First-principles data

Q: What does SevenNet-0 (machine-learned potential) give for a (110)-oriented surface of monoclinic IrSbAs (P2₁/c, #14) (8.5 Å thick layer)?
A: The E_surf is 1.15 J m⁻².

Q: What does PET-MAD-S 1.6 (machine-learned potential) give for orthorhombic TiNb₅C₂As₂ (Amm2, #38)?
A: The bulk modulus B0 is 176 GPa.

Task: estimate the HSEsol result for a (112̄0)-oriented surface of trigonal KLi₂LuSb₂ (P3̄m1, #164) (4.6 Å thick layer) (remark: doubtful: it includes the strain energy of another functional's geometry).
Answer: E_surf 0.57 J m⁻²

Task: estimate the r2SCAN result for tetragonal PtPd₄Ni₄ (I4/mmm, #139).
Answer: magnetic moment 0.58 μ_B/atom

Task: estimate the PBEsol result for a (100)-oriented surface of tetragonal ordered GaAs₀.₄Sb₀.₆ (I4̄m2, #119) (4.2 Å thick layer).
Answer: electron affinity χ 4.03 eV

Task: estimate the rVV10 result for a neutral Pt vacancy (site 2 of 4) in VPt4SSe9 (P3m1) (45-atom cell).
Answer: electronic density of states near the Fermi level (within about 0.4 eV) 0.489 states/eV per atom, spin polarization near the Fermi level 31.01 %, total spin magnetic moment of the cell 4.665 Bohr magnetons and maximum atom-resolved spin moment 1.570 Bohr magnetons

Q: What does r2SCAN+rVV10 give for a neutral vacant Ni site in orthorhombic Cs₂Pt₂NiSe₄ (Fmmm, #69) (36-site supercell)?
A: The total spin magnetic moment of the cell is 1.996 Bohr magnetons and the maximum atom-resolved spin moment is 0.234 Bohr magnetons.

Task: estimate the r2SCAN+D3(BJ) result for a (110)-oriented surface of tetragonal HfTaAg (P4/nmm, #129) (14.4 Å thick layer).
Answer: work function Φ 4.48 eV

Q: What does optPBE-vdW give for a (010)-oriented surface of orthorhombic Ba₃LaO₄ (Pmn2₁, #31) (7.6 Å thick layer) (remark: doubtful: it includes the strain energy of another functional's geometry)?
A: The E_surf is 0.30 J m⁻².

Task: estimate the r2SCAN result for hexagonal CsBrClF (P6₃mc, #186).
Answer: E_form -1.60 eV per atom

Q: What does N12 give for BaCu2InSe3S (Cm)?
A: The theoretical band gap is 0.00 eV.

Task: estimate the vdW-DF-cx result for a (110)-oriented surface of tetragonal Y₄ScSe₄ (I4/m, #87) (12.3 Å thick layer).
Answer: work function Φ 2.90 eV